Simulation summary

| compound | functional | shortest bond between an Ti atom of the adsorbate and an Ti atom of the surface [Å] | closest Ti(ads)–Al(surf) contact [Å] | closest C(ads)–Al(surf) contact [Å] | closest Cl(ads)–Al(surf) contact [Å] | max. Ti-C bond length (adsorbate) [Å] | longest carbon-carbon bond length in the adsorbate [Å] |
|---|---|---|---|---|---|---|---|
| Ti(CH3CH(CH2)CH3)(CH3)Cl2 adsorbate on the Al-terminated Al3Ti(110) slab | rev-vdW-DF2 | 2.70 | 2.80 | 2.12 | 2.39 | 2.49 | 1.55 |